Computed values

Formula  Space group  System  Theory  Remark  Result
dissociative (e,2e) reaction of gas-phase MnF4 leading to neutral MnF3 and the F⁺ ion  -  -  B2GP-PLYP-D3(BJ)//ωB97X-D3(BJ)  not checked against measurements  thermodynamic threshold (T = 0 K) 19.66 eV
cyclopentadiene/W(110) adsorption system  -  -  detailed balance with unit sticking on r²SCAN+rVV10//rev-vdW-DF2  the same calculation in rev-vdW-DF2 missed its lab check on binding energies  desorption rate constant at 200 °C, log10(k/s⁻¹) -13.6; desorption rate constant at 300 °C, log10(k/s⁻¹) -8.0; desorption rate constant at 400 °C, log10(k/s⁻¹) -4.2
Ni substituting for one Co atom at a depth of 4.1 Å in Al/Co-terminated CoAl(110)  -  -  BEEF-vdW on rescaled rev-vdW-DF2 geometries  the same calculation in rev-vdW-DF2 missed its lab check on pure metals  substitution energy (Ni taken from ferromagnetic solid Ni, Co returned to ferromagnetic solid Co) -0.03 eV
amorphous In-Ga-Zn-O (In:Ga:Zn = 4:2:3)  -  O atom (bonded to 2 Ga and 1 Zn; 3.10 Å from the defect) at interstitial H (charge -1; as H on metal; nearest metals Zn at 1.7 Å, In at 2.0 Å, Zn at 2.4 Å, Ga at 3.2 Å and In at 3.2 Å)  LAK on r²SCAN geometries  such values missed their lab check; a learned potential made the glass; usually not the lowest form at this charge; the sign means little, as η is near 1  ¹⁷O quadrupole coupling C_Q (eQV_zz/h) -4.60 MHz
surface reaction RuCl2(CO)3_ads → RuCl(CO)3_ads + Cl_ads on single-crystal Ru(0001)  -  -  r²SCAN+rVV10//rev-vdW-DF2  this method puts whole depositions too far uphill  reaction energy relative to isolated adsorbed species, without coadsorbate interactions -1.03 eV
an isolated pair of neutral Te and Ta atoms  -  lowest electronic state found, spin-unrestricted  scalar-relativistic r²SCAN  -  2M_S at R = 1.1 Å 1; 2M_S at R = 1.2 Å 1; 2M_S at R = 1.3 Å 1; 2M_S at R = 1.4 Å 3; 2M_S at R = 1.5 Å 3; 2M_S at R = 1.6 Å 3
carbon atom adsorbed on the Si termination of TaSi2(10-12)  -  C at its most stable site, 1.0 atoms/nm²  rev-vdW-DF2  -  C z-coordinate relative to the top atoms of the clean slab (positive towards vacuum) 0.18 angstrom; distance between C and the closest Si atom 1.86 angstrom; distance between C and the closest Ta atom 2.24 angstrom; net charge on carbon (Bader partitioning) -2.16 e
gas-phase reaction between MoO2Cl2 and SiH2 yielding the insertion product MoO2(SiH2Cl)Cl  -  -  r²SCAN-D4//ωB97X-D3(BJ)  the same calculation in ωB97M-V missed its lab check on transition metals' reaction enthalpies; a species has a lower, rearranged form  enthalpy change from reactants to products at 298 K -211.9 kJ/mol
InGaZnO4 in a low-density amorphous state at 5.24 g/cm³  -  O atom (bonded to 1 Ga and 2 Zn; 3.21 Å from the defect) at an O vacancy (charge 0; the missing O was bonded to 2 Ga and 1 Zn; nearest metals Ga at 1.6 Å, Ga at 1.7 Å, Zn at 2.6 Å, Ga at 3.3 Å and Zn at 3.5 Å)  LAK on r²SCAN geometries  such values missed their lab check; a learned potential made the glass  ¹⁷O quadrupole coupling C_Q (eQV_zz/h) 4.06 MHz
CsCl-type RhAl(110) / 4 atomic planes of hcp Ru(0001) / CsCl-type RhAl(110) junction  -  layers bottom-up, 5:10:5 surface cells, max. strain 3.3%, close-packed directions parallel  r²SCAN  this method missed its lab check; an idealized interface  Wad of the Ru/upper RhAl interface 3.94 J m⁻²
yttrium-doped tetragonal HfO2 (space group P42/nmc) with Y on 6.25% of its cation sites and compensating vacancies on 1.56% of its O sites  -  epitaxially strained to the (111) plane of the polar phase at +3% biaxial strain, in its own lowest-energy orientation, single Hf30Y2O63 SQS  r²SCAN+rVV10  the tetragonal cell is distorted, and is tetragonal only on average  mean Bader charge on Y atoms 2.26 e; mean Bader charge on Hf atoms 2.73 e; mean Bader charge on O atoms -1.37 e
gaseous W(NtBu)(NMe2)⁺  -  singlet, cation of: (tert-butylimido)(dimethylamido)tungsten  B2GP-PLYP-D3(BJ)//ωB97X-D3(BJ)  a ground state's spin is unsure  singlet–triplet splitting ΔEST (triplet minus singlet, no ZPE) 0.22 eV
Co  P63/mmc  cleavage through a sheet of Pd on Co sites in the (0001) plane, 4.78 Pd per nm² or 1 per 4 primitive cells of the plane, neutral cell, cut between atomic planes 1.98 Å apart  GGA-PBEsol  -  decohesion energy without relaxation at a separation of 0.25 Å beyond the equilibrium interplanar spacing 0.401 J m⁻²; decohesion energy without relaxation at a separation of 0.45 Å beyond the equilibrium interplanar spacing 1.028 J m⁻²; decohesion energy without relaxation at a separation of 0.52 Å beyond the equilibrium interplanar spacing 1.266 J m⁻²; decohesion energy without relaxation at a separation of 0.65 Å beyond the equilibrium interplanar spacing 1.704 J m⁻²; decohesion energy without relaxation at a separation of 0.9 Å beyond the equilibrium interplanar spacing 2.480 J m⁻²; decohesion energy without relaxation at a separation of 1.4 Å beyond the equilibrium interplanar spacing 3.600 J m⁻²
the gas-phase dissociative electron attachment e⁻ + NHMe → CH3 + NH⁻  -  parent molecule: methylaminyl radical  ωB97M-V//ωB97X-D3(BJ)  not checked against measurements  thermodynamic threshold (T = 0 K) 3.04 eV
the gas-phase dissociative ionization e⁻ + SiHCl2 → SiCl2⁺ + H + 2 e⁻  -  -  B2GP-PLYP-D3(BJ)//ωB97X-D3(BJ)  not checked against measurements  thermodynamic threshold (T = 0 K) 11.49 eV
clean (110) facet of Mo  -  reaction SiH2(NEt2)2 → C8H21N2Si* + H* (by C-H scission; SiH2(NEt2)2 = bis(diethylamino)silane) at a full inhibitor layer of butanethiol (bound by BuSH → C4H9S* + ½ H2; 5.9 per nm²), less one molecule per cell,, in-plane cell area 1.54 nm², pressure of the gas 10 Pa  transition-state theory on rev-vdW-DF2//r²SCAN+rVV10  not checked against measurements; an unconfirmed saddle; assumes that the H is carried off; with estimated vibrations  log₁₀ of the net reaction rate per surface site (s⁻¹) at 150 °C, side reactions ignored -17.1; log₁₀ of the net reaction rate per surface site (s⁻¹) at 250 °C, side reactions ignored -14.5; log₁₀ of the net reaction rate per surface site (s⁻¹) at 350 °C, side reactions ignored -12.7
gaseous RhH(PF3)4  -  10 Pa in a N2 background of 100 Pa  unimolecular rate theory on ωB97M-V//PBE0-D3(BJ)  this method missed its lab check on main-group rates  common logarithm of the upper bound to the total one-step unimolecular thermal decomposition rate in s⁻¹ at 100 °C 3.2; common logarithm of the upper bound to the total one-step unimolecular thermal decomposition rate in s⁻¹ at 200 °C 6.1; common logarithm of the upper bound to the total one-step unimolecular thermal decomposition rate in s⁻¹ at 300 °C 6.6; common logarithm of the upper bound to the total one-step unimolecular thermal decomposition rate in s⁻¹ at 400 °C 6.8
polar orthorhombic (Pca21) HfO2 with Al on 6.25% of the cation sites and Ta on 6.25% of the cation sites  -  (001) film at -2% biaxial strain, one quasi-random Hf28Al2Ta2O64 cell  r²SCAN  not checked against measurements  lattice parameter a 5.151 angstrom; unit-cell parameter b 4.891 angstrom; unit-cell dimension along the c axis 5.099 angstrom
amorphous In-Ga-Zn-O (In:Ga:Zn = 4:1:1)  -  In atom (neighbours O at 2.05, 2.07, 2.17, 2.23 and 2.29 Å; nearest metal Zn at 3.08 Å; 2.73 Å from the defect) at interstitial H (charge +1; as a hydroxyl; nearest metals Zn at 2.4 Å, In at 2.5 Å, In at 2.6 Å, In at 2.7 Å and In at 2.7 Å)  HSE06 ΔSCF on r²SCAN geometries  not checked against measurements; a learned potential made the glass; without the cell's charged background, about 0.2 eV higher per unit of positive charge  In 3d chemical shift in binding energy, referenced to the average of all In sites in the defect-free film -0.02 eV
Lu-doped wurtzite Al0.83Sc0.17N with Lu on 2.08% of cation sites  -  zero external stress, single Al39Sc8LuN48 SQS cell, concerted ferroelectric switching via layered hexagonal geometry  HSE06 on r²SCAN+rVV10 geometries  -  calculated band gap (at the transition state) 3.52 eV
gas-phase dissociative ionization e⁻ + Se(SiMe3)2 → Se(SiMe3)⁺ + SiMe3 + 2 e⁻  -  -  PBE0-D3(BJ)//ωB97X-D3(BJ)  not checked against measurements  thermodynamic threshold (T = 0 K) 11.86 eV
ZrCuGe  Pnma  r2SCAN structure, axes b < a < c  r²SCAN + SOC  -  product of bulk resistivity and electron mean free path for current along a, with constant mean free path 14.4 ×10⁻¹⁶ Ω m²; product of bulk resistivity and electron mean free path for current along b, with constant mean free path 24.7 ×10⁻¹⁶ Ω m²; ρλ along the c axis at constant λ 25.3 ×10⁻¹⁶ Ω m²; ρλ product (constant mean free path, from the direction-averaged conductivity) 20.0 ×10⁻¹⁶ Ω m²
Ge (germanium)  Fd-3m  lattice Ge atom given an initial recoil energy, PKA bonded to 4 Ge, 144-atom supercell, T = 0 K, recoil about 3° off [-1-1-1] and 69° from the direction to a bonded neighbor, impact parameter 2.1 Å with the Ge atom 4.2 Å ahead, single trajectory at a PKA energy of 9.95 eV  r²SCAN molecular dynamics  -  time of maximum E_pot 164.5 fs; displacement of the primary knock-on atom from its lattice site at maximum potential energy 4.00 angstrom; minimum Ge–Ge pair separation r_min attained in the simulation box 2.31 angstrom
surface reaction CH3CH2OH_ads → CH2CH2OH_ads + H_ads on single-crystal Ni(111)  -  -  harmonic transition-state theory on r²SCAN+rVV10//rev-vdW-DF2  the same calculation in rev-vdW-DF2 missed its lab check on barriers  lg(k_fwd/s⁻¹) at 200 °C 5.0; lg(k_fwd/s⁻¹) at 300 °C 6.2; lg(k_fwd/s⁻¹) at 400 °C 7.0; base-10 logarithm of the per-site reverse rate constant in s⁻¹ at 300 °C and unit coverages 7.2; log10 of the fraction of gas-phase collisions with the surface that lead to reaction at 300 °C -3.2
Si dangling bond back-bonded to two N and one O near the Si2N2O/Si(001) interface  -  3.4 Å into the amorphous Si2N2O from interface 2, total charge 0, reaction: Si-F + H2O → Si-OH + HF  HISS  one path at one site in one model; not checked against measurements  forward barrier height 1.63 eV
dissociation of adsorbed AlHI2 into adsorbed AlI2 and an adsorbed H atom on Al-terminated γ-TiAl(110)  -  -  RPBE//rev-vdW-DF2  -  reaction barrier measured from the adsorbed reactant 0.23 eV; TS energy vs. gas-phase reactant -1.31 eV
polar orthorhombic (Pca21) ZrO2 with Bi on 6.25% of the cation sites and compensating vacancies on 1.56% of the O sites  -  stress-free, one quasi-random Zr30Bi2O63 cell, uniform polarization reversal through the tetragonal structure  r²SCAN+rVV10  -  average anion displacement during polarization switching, measured against the cations 0.518 angstrom; average dynamical charge per anion along the switching path -1.96 e
the gas-phase dissociative electron attachment e⁻ + HfCpCl2 → HfCl2 + Cp⁻  -  -  B2GP-PLYP-D3(BJ)//ωB97X-D3(BJ)  not checked against measurements; spin-contaminated  thermodynamic threshold (T = 0 K) 2.96 eV
reaction CoCl* + H* → Co* + HCl* on Si-terminated CoSi2(111) precovered with 8.1 Cl per nm²  -  lateral cell area: 1.12 nm²  rev-vdW-DF2  this method missed its lab check on clean surfaces' barriers; the layer rearranges into a higher form than its reference, and a lower one may exist; only an estimate, as no saddle converged  transition-state destabilisation relative to the clean surface, both energies referenced to the gas (positive = less stable) 2.42 eV
hydroxylated bixbyite In2O3(111) surface with 3.4 bridging OH/nm²  -  band of the bend of OH bonded to three In (the higher in wavenumber of 2 such; one mode per cell) at the reacting site after the step O-H* + HfCl4 → O-HfCl3* + HCl, A_cell = 1.8 nm²  rev-vdW-DF2  such values missed their lab check in r2SCAN+rVV10; noisy force constants; the product may have lower forms  ω_harm 818 1/cm
2 Ta atoms clustered on an α-cristobalite SiO2(101) surface having 4.9 single surface hydroxyls (one OH per Si) per nm²  -  minimum-energy configuration found, non-reacted with the surface  GGA-PBEsol  the same calculation in r2SCAN+rVV10 missed its lab check; may include a change of the surface itself; rests on an intact structure that is metastable against reacting with the surface  per-atom energy with the bulk metal as zero 5.07 eV; Eb = (E_slab + n E_atom − E_cluster/slab)/n 3.86 eV
ZnTe  F-43m  Ag on Zn's site  DD-RSH-CAM  this charge state isn't settled  shortest Ag–Te bond length, q = +1 2.70 angstrom; displacement of Ag from the lattice site in charge state +1 0.02 angstrom; shortest Ag–Te bond length, q = 0 2.68 angstrom; displacement of Ag from the lattice site in charge state 0 0.01 angstrom; shortest Ag–Te bond length, q = -1 2.68 angstrom; displacement of Ag from the lattice site in charge state -1 0.03 angstrom